Calculated properties

With HSE06, we obtain for Ti on Si's site in Si2N2O [Cmc21] (charge -1, spin 1/2, about C1 symmetry, nucleus: Si with 1 O at 1.64 Å and 3 N at 1.67 to 1.74 Å, 3.09 Å from the atom with the most spin) (remark: the isotropic part lacks core polarization) an isotropic hyperfine interaction with the ²⁹Si nucleus of -33.3 MHz and an anisotropic ²⁹Si hyperfine constant b (A∥ = a + 2b) of -1.68 MHz.
With LAK on r²SCAN geometries, we obtain for a Zn atom (bonded to 4 O; 2.92 Å from the defect) at an O vacancy (charge 0; the missing O was bonded to 1 In and 3 Zn; nearest metals Zn at 1.7 Å, Zn at 1.8 Å, Zn at 2.1 Å, In at 2.2 Å and Zn at 2.9 Å) in amorphous In-Zn oxide (In:Zn = 1:5) (remark: such values missed their lab check; a learned potential made the glass; it may ionize in a larger cell) a C_Q(⁶⁷Zn) of 26.7 MHz.
Calculations on CH2N* ⟶ CH2* + N* at the Ni-terminated (100) facet of δ-phase Ni2Si (lattice constants b < a < c) with RPBE//rev-vdW-DF2 yield an activation energy (Ea) relative to the adsorbed reactant state of 1.54 eV.
With HSE06, we obtain for tetragonal SrNi2As2 [I4/mmm, No. 139] (r2SCAN-relaxed structure) a resistivity–mean free path product for transport along a, constant-λ approximation of 10.3 ×10⁻¹⁶ Ω m², a resistivity–mean free path product for transport along c, constant-λ approximation of 21.1 ×10⁻¹⁶ Ω m² and a resistivity scaling figure of merit ρλ (constant-λ approximation, from orientation-averaged σ) of 12.4 ×10⁻¹⁶ Ω m².
Calculations on an O atom (bonded to 2 In and 1 Ga; 2.75 Å from the defect) at interstitial H (charge +1; as a hydroxyl; nearest metals In at 2.6 Å, In at 2.6 Å, In at 2.8 Å, Ga at 3.3 Å and In at 3.3 Å) in amorphous InGaZnO4 with LAK on r²SCAN geometries (remark: such values missed their lab check; a learned potential made the glass; the sign means little, as η is near 1) yield a ¹⁷O quadrupole coupling C_Q (eQV_zz/h) of -3.42 MHz.
With PBEsol + defect scattering theory, we obtain for C on Si's site in CaSi [Cmcm] (remark: not checked against measurements) a Δρ0,avg/c in the dilute limit of 11.4 μΩ cm per at.%.
With r2SCAN, we obtain for the 24 Zn atoms in amorphous In-Zn-O with In:Zn = 2:1 (no defects, quench #1) (remark: such values missed their lab check; a learned potential made the glass) a mean abs(C_Q) of Zn-67 over all sites of 20.2 MHz, a mean absolute ⁶⁷Zn quadrupolar coupling constant C_Q over the 18 sites coordinated by 4 O atoms of 21.6 MHz and a mean absolute ⁶⁷Zn quadrupolar coupling constant C_Q over the 6 sites coordinated by 5 O atoms of 16.2 MHz.
With PBE0-D3(BJ)//ωB97X-D3(BJ), we obtain for the gas-phase dissociative electron attachment e⁻ + ReO2(OMe) → ReO2 + OCH3⁻ (remark: not checked against measurements) a thermochemical onset at 0 K of 3.24 eV.